Computed values

With DFT (r2SCAN), we obtain for CN|Ge1Si1|H at +1% strain with 25×10¹² electrons per cm² a Stark shift of the band gap of 38 meV.
Calculations on H|Si4|CH3 at −2.5% strain with 13×10¹² electrons per cm² with DFT (r2SCAN) yield a Stark shift of the band gap of -48 meV, a gate voltage of 2.03 V and a SiO₂-equivalent thickness of the total gate capacitance of 1.73 nm.
Calculations on the Cl–Si2Ge1–H film strained by −1.5% at a sheet hole density of 8 × 10¹² cm⁻² with our DFT code (LDA, rigid bands) yield a Stark shift of the band gap of -77 meV.
Calculations on H/Ge1Si1/Br (strain −1.5%, 2E13 holes/cm²) with VASP (PBE, rigid bands) yield a Stark shift of the band gap of 41 meV.
With our DFT code (LDA, rigid bands), we obtain for H|Ge1Si2|CN at +2% strain with 25×10¹² electrons per cm² a Stark shift of the band gap of 29 meV, a gate voltage of 2.38 V and a SiO₂-equivalent thickness of the total gate capacitance of 1.68 nm.
With our DFT code (LDA, rigid bands), we obtain for H|Si3|NC at +1.5% strain with 12×10¹² holes per cm² a Stark shift of the band gap of -39 meV, a gate voltage of -1.36 V and a SiO₂-equivalent thickness of the total gate capacitance of 1.74 nm.